DFT results

We ran r²SCAN+rVV10 on a shorted MFM stack of IrAl(110)/o-ZrO$_{2}$(001) (Pca21)/IrAl(110) (8 cation planes thick, CsCl-type IrAl strained to fit the film, abrupt single-domain model, polarization counted from cubic fluorite, polarized from bottom to top, with one O moved from the film's outermost layer into the electrode at the bottom interface, one per 80 Å², neutral cell, planes counted from the interface that the polarization points away from) (remark: not checked against measurements; an electrode reconstructed) and found that its avg. cation Bader charge, cation plane no. 7 is 2.67 e and its avg. cation Bader charge, cation plane no. 8 is 2.44 e.
When the W(110)/w-AlN(0001)/W(110) capacitor in short circuit (8 cation planes thick, bcc W strained to fit the film, abrupt single-domain model, polarized from bottom to top, with one N vacancy in the layer of cation plane 6 from the bottom, one per 42 Å², neutral cell, planes counted from the interface that the polarization points away from) is calculated with r²SCAN+rVV10 (remark: not checked against measurements), the avg. cation Bader charge, cation plane no. 7 is 2.39 e and the avg. cation Bader charge, cation plane no. 8 is 2.15 e.
We ran r²SCAN+rVV10 on a short-circuited metal/ferroelectric/metal stack of wurtzite Al$_{0.67}$Sc$_{0.33}$N (0001) on Mo(110), topped by Al(111) (8 cation planes thick, ordered alloy with zigzag chains of the rarer cation, bcc Mo and fcc Al strained to fit the film, abrupt single-domain model, polarized toward the top interface, planes counted from the interface that the polarization points away from) (remark: not checked against measurements) and found that its avg. cation Bader charge, cation plane no. 7 is 2.23 e and its avg. cation Bader charge, cation plane no. 8 is 2.05 e.
When a wurtzite-structured Al$_{0.86}$Sc$_{0.14}$N(0001) thin film with molybdenum-terminated MoN(0001) top and bottom electrodes shorted together (8 cation planes thick, ordered alloy with zigzag chains of the rarer cation, NiAs-type MoN strained to fit the film, abrupt single-domain model, planes numbered from the interface P points away from) is calculated with r²SCAN+rVV10 (remark: not checked against measurements), the avg. cation Bader charge, cation plane no. 7 is 2.32 e and the avg. cation Bader charge, cation plane no. 8 is 2.09 e.
We ran r²SCAN+rVV10 on a shorted capacitor of tetragonal (P4mm) KNbO3 (001) between Pt(001) electrodes (16 cation planes thick, ending in NbO2 below and KO above, fcc Pt strained to fit the film, abrupt single-domain model, polarized toward the top interface, reached by spontaneous reversal from the opposite polarity, planes counted from the interface that the polarization points away from) (remark: not checked against measurements) and found that its avg. cation Bader charge, cation plane no. 7 is 2.84 e, its avg. cation Bader charge, cation plane no. 8 is 0.83 e, its avg. cation Bader charge, cation plane no. 9 is 2.85 e, its avg. cation Bader charge, cation plane no. 10 is 0.83 e, its avg. cation Bader charge, cation plane no. 11 is 2.84 e and its avg. cation Bader charge, cation plane no. 12 is 0.83 e.
When a shorted capacitor of tetragonal (P4mm) BaTiO3 (001) between Pt(001) electrodes (17 cation planes thick, ending in BaO, fcc Pt strained to fit the film, abrupt single-domain model, with Ca in place of all the outermost cations at its top interface, polarized away from the top interface, planes counted from the interface that the polarization points away from) is calculated with r²SCAN+rVV10 (remark: not checked against measurements), the avg. cation Bader charge, cation plane no. 7 is 1.56 e, the avg. cation Bader charge, cation plane no. 8 is 2.28 e, the avg. cation Bader charge, cation plane no. 9 is 1.56 e, the avg. cation Bader charge, cation plane no. 10 is 2.28 e, the avg. cation Bader charge, cation plane no. 11 is 1.56 e and the avg. cation Bader charge, cation plane no. 12 is 2.28 e.
We ran r²SCAN+rVV10 on a shorted capacitor of polar (Pca21) Hf0.5Zr0.5O2 (001) between Ti-ended TiN(111) electrodes (8 cation planes thick, ordered alloy, rock-salt TiN strained to fit the film, abrupt single-domain model, polarization counted from cubic fluorite, polarized from bottom to top, with one added O atom between cation planes 1 and 2 from the bottom, one per 79 Å², neutral cell, planes counted from the interface that the polarization points away from) (remark: not checked against measurements; the film became distorted at an interface) and found that its avg. cation Bader charge, cation plane no. 7 is 2.54 e and its avg. cation Bader charge, cation plane no. 8 is 1.99 e.
We ran r²SCAN+rVV10 on a shorted capacitor of wurtzite Al0.67Sc0.33N (0001) between Rh-ended RhAl(001) electrodes (8 cation planes thick, ordered alloy with zigzag chains of the rarer cation, CsCl-type RhAl strained to fit the film, abrupt single-domain model, polarized from bottom to top, with one N moved from the film's outermost layer into the electrode at the top interface, one per 83 Å², neutral cell, planes counted from the interface that the polarization points away from) (remark: not checked against measurements; the electrode is strained by up to 5.3%) and found that its avg. cation Bader charge, cation plane no. 7 is 2.22 e and its avg. cation Bader charge, cation plane no. 8 is 2.08 e.